Relaxed structures from a DFT study of these cases:
- bulk polar (Pca21) Hf0.5Zr0.5O2; ordered alloy, stress-free
- bulk bcc W; stress-free
- a shorted capacitor of polar (Pca21) Hf0.5Zr0.5O2 (001) between W(110) electrodes; 8 cation planes thick, ordered alloy, bcc W strained to fit the film, abrupt single-domain model

They can include metastable forms, forms that only their symmetry keeps from distorting, and reference structures, such as a clean host or a free molecule. Many lattices were held, and may come from another functional. Learned potentials proposed many of the starting structures, and made any amorphous part.

A periodic stack of film and electrode (21 Hf, 93 O, 6 Sc, 55 W and 21 Zr atoms), relaxed in r2SCAN+rVV10 with its third lattice vector free:
196
Lattice="5.2453 0 0 0.0046 15.1053 0 2.448 2.8391 31.5858" pbc="T T T"
Hf 5.12 10.037 0.031
O 0.791 6.609 0.596
O 3.414 11.022 0.632
O 3.4 0.958 0.66
O 0.782 1.549 0.757
O 3.479 6.002 0.776
O 0.853 11.607 0.817
O 1.42 8.981 1.076
O 4.027 13.624 1.124
O 1.387 14.097 1.143
O 4.019 3.543 1.161
O 1.376 4.038 1.156
O 4.053 8.637 1.172
Hf 5.413 2.618 2.44
Hf 5.409 7.602 2.397
Zr 2.751 10.037 2.413
Hf 5.411 12.721 2.444
Zr 2.779 15.072 2.412
Zr 2.791 4.93 2.464
O 1.912 6.645 3.146
O 4.541 0.957 3.204
O 1.918 1.635 3.202
O 4.546 5.985 3.234
O 4.517 11.037 3.175
O 1.894 11.687 3.231
O 1.161 8.996 3.647
O 3.854 3.603 3.724
O 1.205 3.982 3.72
O 3.806 8.669 3.682
O 3.834 13.697 3.692
O 1.2 14.063 3.705
Zr 2.459 7.643 4.944
Hf 5.071 10.001 4.937
Zr 2.454 2.609 4.994
Hf 5.081 4.955 4.99
Zr 2.459 12.693 4.981
Hf 5.075 15.038 4.968
O 3.327 0.914 5.707
O 0.694 1.607 5.732
O 3.326 5.953 5.701
O 0.706 6.635 5.721
O 3.34 10.995 5.7
O 0.699 11.668 5.729
O 4.047 8.635 6.224
O 1.403 9.014 6.209
O 4.043 13.67 6.242
O 1.395 14.052 6.245
O 4.036 3.598 6.261
O 1.393 3.98 6.257
Hf 5.413 2.625 7.515
Zr 2.787 4.976 7.512
Hf 5.413 7.662 7.487
Zr 2.786 10.007 7.487
Hf 5.412 12.692 7.498
Zr 2.789 15.044 7.51
O 4.55 0.941 8.249
O 1.923 1.645 8.226
O 1.915 6.675 8.228
O 1.915 11.701 8.23
O 4.546 5.986 8.254
O 4.537 11.022 8.262
O 3.852 3.612 8.788
O 1.209 3.993 8.789
O 3.845 8.644 8.767
O 1.202 9.026 8.764
O 3.852 13.677 8.774
O 1.208 14.054 8.778
Zr 2.459 2.621 10.045
Hf 5.079 4.962 10.04
Zr 2.456 7.652 10.032
Hf 5.075 9.992 10.026
Zr 2.463 12.685 10.033
Hf 5.084 15.031 10.032
O 3.324 16.01 10.733
O 5.939 1.615 10.771
O 3.328 5.957 10.77
O 5.941 6.644 10.783
O 3.335 10.993 10.777
O 5.954 11.658 10.802
O 4.04 3.601 11.322
O 1.397 3.988 11.318
O 4.034 8.639 11.308
O 1.393 9.009 11.306
O 4.046 13.665 11.302
O 1.399 14.041 11.307
Hf 5.435 2.63 12.567
Zr 2.804 4.978 12.582
Hf 5.397 7.654 12.561
Zr 2.771 10.013 12.567
Hf 5.414 12.687 12.564
Zr 2.798 15.053 12.552
O 1.946 1.662 13.263
O 4.544 5.982 13.343
O 1.898 6.672 13.312
O 1.893 11.689 13.338
O 4.573 16.034 13.281
O 4.51 11.037 13.378
O 3.839 8.63 13.849
O 3.868 13.653 13.833
O 1.238 14.07 13.84
O 3.898 3.588 13.864
O 1.241 4.026 13.865
O 1.186 9.049 13.852
Zr 2.414 2.682 15.136
Zr 2.34 7.689 15.124
Hf 4.966 9.956 15.141
Zr 2.394 12.738 15.142
Hf 5.033 14.991 15.088
Hf 5.023 4.9 15.165
O 3.645 6.294 15.926
O 3.719 16.391 15.901
O 6.335 16.356 15.882
O 6.276 11.34 16.025
O 6.277 6.292 16.072
O 3.66 11.34 16.083
O 3.741 13.895 16.332
O 3.763 3.8 16.425
O 6.372 3.77 16.402
O 3.65 8.841 16.36
O 6.258 8.797 16.369
O 6.364 13.861 16.392
Sc 5.084 2.313 17.296
Sc 2.417 5.165 17.326
Sc 4.936 7.448 17.305
Sc 2.318 10.145 17.291
Sc 5.005 12.541 17.257
Sc 2.483 15.279 17.315
O 1.589 1.729 18.435
O 4.27 15.796 18.381
O 4.112 5.918 18.531
W 6.451 3.245 19.948
W 5.934 6.024 19.894
W 3.086 7.396 19.87
W 5.018 11.526 19.948
W 2.106 12.903 19.92
W 4.44 14.271 19.928
W 3.559 4.561 20.024
W 5.511 8.817 19.966
W 2.666 10.117 20.023
W 4.038 1.945 20.073
W 6.807 15.549 20.108
W 2.114 5.328 22.104
W 4.498 6.71 22.103
W 6.876 8.059 22.112
W 4.025 9.437 22.133
W 6.405 10.83 22.144
W 2.559 2.572 22.174
W 4.977 3.964 22.154
W 3.548 12.194 22.15
W 5.924 13.527 22.155
W 3.067 14.913 22.156
W 5.43 16.303 22.176
W 3.535 4.632 24.337
W 5.921 6.013 24.328
W 3.067 7.379 24.318
W 5.448 8.75 24.347
W 6.394 3.254 24.37
W 2.585 10.111 24.356
W 4.981 11.481 24.357
W 2.128 12.867 24.36
W 4.508 14.236 24.383
W 6.881 15.609 24.396
W 4.018 16.982 24.377
W 4.948 3.929 26.55
W 2.116 5.314 26.528
W 4.489 6.679 26.523
W 2.57 2.569 26.613
W 6.86 8.062 26.559
W 4.011 9.441 26.578
W 6.403 10.775 26.596
W 3.534 12.148 26.563
W 5.92 13.524 26.572
W 3.073 14.946 26.611
W 5.45 16.302 26.612
W 5.878 5.898 28.622
W 3.121 7.409 28.633
W 4.598 14.183 28.647
W 6.357 3.341 28.699
W 7.43 12.876 28.701
W 3.448 4.621 28.808
W 5.457 8.65 28.814
W 2.494 9.97 28.839
W 4.926 11.349 28.795
W 4.006 17.081 28.803
W 6.897 15.496 28.858
O 3.841 12.808 30.065
O 6.669 11.549 30.162
O 5.821 17.064 30.181
O 3.135 6.193 30.328
O 5.751 7.088 30.347
O 3.034 16.224 30.429
Zr 4.864 5.452 31.474
Hf 7.497 7.763 31.478
Zr 5.002 10.386 31.538
Zr 4.888 15.515 31.463
Hf 7.527 17.901 31.516

A periodic stack of film and electrode (21 Hf, 93 O, 6 Sc, 55 W and 21 Zr atoms), relaxed in r2SCAN+rVV10 with its third lattice vector free:
196
Lattice="5.2453 0 0 0.0046 15.1053 0 -1.71 -6.0614 31.7547" pbc="T T T"
Sc 2.421 7.649 0.026
Sc 5.035 10.025 0.121
Sc 2.473 12.61 0.1
Sc 5.061 15.005 0.122
Sc 2.53 2.52 0.172
O 0.812 1.565 0.62
O 0.865 6.577 0.701
O 3.342 10.921 0.689
O 0.739 11.677 0.685
O 3.583 1.065 0.983
O 4.002 3.764 1.103
O 1.412 3.964 1.124
O 1.308 9.016 1.14
O 1.394 14.075 1.128
O 3.939 8.44 1.163
O 3.992 13.605 1.215
Hf 0.042 2.472 2.312
Hf 0.139 7.609 2.425
Zr 2.741 9.939 2.438
Hf 0.145 12.62 2.43
Zr 2.769 -0.144 2.495
Zr 2.653 4.825 2.534
O 1.82 1.564 3.149
O 4.454 5.901 3.054
O 1.859 6.576 3.172
O 4.528 10.93 3.175
O 1.892 11.631 3.181
O 4.501 0.902 3.326
O 3.736 3.52 3.689
O 1.082 3.876 3.658
O 3.805 8.568 3.712
O 1.166 8.94 3.711
O 3.814 13.596 3.749
O 1.163 13.977 3.722
Hf -0.236 4.877 4.936
Hf -0.216 -0.183 5.019
Zr 2.376 2.478 4.968
Zr 2.404 7.581 4.979
Hf -0.221 9.913 4.977
Zr 2.41 12.598 4.998
O 3.257 5.846 5.627
O 3.258 0.809 5.716
O 0.623 6.561 5.682
O 3.273 10.881 5.688
O 0.641 11.594 5.721
O 0.65 1.504 5.751
O 3.987 3.511 6.218
O 1.332 3.899 6.204
O 1.338 -1.151 6.266
O 3.977 8.535 6.251
O 1.332 8.932 6.251
O 3.978 13.563 6.279
Zr 2.729 -0.155 7.534
Hf 0.109 2.544 7.499
Zr 2.73 4.882 7.48
Hf 0.119 7.573 7.505
Zr 2.74 9.913 7.521
Hf 0.119 12.598 7.524
O 4.497 0.851 8.243
O 1.868 1.565 8.216
O 4.499 5.879 8.207
O 1.88 6.598 8.188
O 4.505 10.904 8.243
O 1.884 11.626 8.214
O 3.803 -1.526 8.796
O 1.157 -1.134 8.791
O 3.797 3.52 8.76
O 1.157 3.917 8.757
O 3.81 8.539 8.788
O 1.164 8.938 8.794
Hf -0.227 -0.166 10.039
Zr 2.402 2.532 10.028
Hf -0.226 4.88 10.02
Zr 2.4 7.566 10.05
Hf -0.226 9.895 10.052
Zr 2.406 12.589 10.052
O 3.255 0.812 10.731
O 0.629 1.539 10.742
O 3.252 5.84 10.71
O 0.626 6.579 10.747
O 3.257 10.866 10.737
O 0.624 11.608 10.74
O 3.972 -1.535 11.317
O 1.326 -1.137 11.314
O 3.973 3.508 11.302
O 1.331 3.907 11.292
O 3.973 8.524 11.332
O 1.328 8.939 11.345
Hf 0.117 2.539 12.536
Zr 2.738 -0.162 12.562
Zr 2.736 4.891 12.56
Hf 0.134 7.575 12.585
Zr 2.755 9.917 12.594
Hf 0.121 12.593 12.559
O 1.875 1.569 13.219
O -0.702 5.833 13.221
O 1.916 6.633 13.229
O -0.695 10.86 13.241
O 1.914 11.671 13.2
O 4.512 0.831 13.252
O 3.811 -1.546 13.842
O 1.159 -1.117 13.847
O 1.175 3.905 13.822
O 3.818 3.488 13.852
O 3.845 8.513 13.877
O 1.199 8.962 13.919
Hf -0.238 4.841 15.048
Zr 2.354 -2.468 15.083
Hf -0.264 -0.166 15.075
Zr 2.388 2.476 15.063
Zr 2.399 7.588 15.128
Hf -0.239 9.913 15.115
O 3.21 10.871 15.621
O 3.189 0.74 15.684
O 3.272 5.83 15.664
O 0.615 6.599 15.68
O 0.607 11.646 15.668
O 0.583 1.535 15.773
O 3.927 -1.573 16.403
O 1.221 -1.064 16.421
O 3.899 3.529 16.442
O 1.299 3.822 16.355
O 3.897 8.61 16.432
O 1.259 8.889 16.578
Hf -0.026 7.443 17.532
Hf 0.124 -2.483 17.585
Hf 0.082 2.551 17.555
Zr 2.651 4.885 17.58
Zr 2.708 10.082 17.563
Zr 2.775 -0.328 17.659
O 2.074 -3.093 17.928
O 0.723 5.612 18.04
O -0.548 10.749 17.968
O 4.048 1.139 18.126
O 3.298 6.76 18.075
O 1.42 1.187 18.516
W 2.074 -2.88 20.011
W 0.681 5.294 20.033
W -0.402 10.742 20.021
W 3.161 6.744 20.083
W -0.836 -1.537 20.202
W 1.482 -0.18 20.184
W 4.016 1.219 20.173
W 1.268 2.596 20.167
W 3.601 3.956 20.214
W 0.212 8.096 20.348
W 2.54 9.439 20.329
W 3.512 -3.586 22.345
W 0.646 -2.251 22.317
W 3.016 -0.864 22.348
W 2.111 4.652 22.329
W 0.179 0.529 22.363
W 2.567 1.883 22.358
W -0.265 3.281 22.35
W -0.749 6.001 22.381
W 1.626 7.342 22.384
W 4.003 8.768 22.403
W 1.137 10.184 22.376
W -0.302 -4.275 24.561
W 2.09 -2.904 24.568
W -0.779 -1.543 24.551
W 1.601 -0.177 24.556
W -1.246 1.199 24.558
W 1.149 2.58 24.557
W 3.519 3.935 24.564
W 0.664 5.323 24.564
W 3.049 6.686 24.563
W 0.198 8.078 24.579
W 2.568 9.439 24.57
W -0.319 3.232 26.744
W 1.126 -4.994 26.787
W 3.522 -3.614 26.76
W 0.68 -2.211 26.785
W 3.061 -0.836 26.775
W 0.185 0.513 26.776
W 2.549 1.84 26.787
W 2.078 4.637 26.767
W -0.769 6.003 26.761
W 1.628 7.37 26.808
W -1.242 8.72 26.786
W 3.504 3.988 28.835
W -0.299 -4.357 28.905
W 2.154 -2.854 28.875
W -0.78 -1.513 28.886
W 1.117 2.542 28.91
W 0.563 5.255 28.881
W 2.606 9.449 28.929
W -1.205 1.211 28.992
W 3.023 6.679 29.038
W 0.159 7.915 28.989
W 1.571 -0.28 29.241
O 1.452 -4.318 30.121
O 2.843 2.573 30.203
O 1.899 8.058 30.324
O 1.805 -0.044 31.166
Sc 3.524 -1.09 31.741
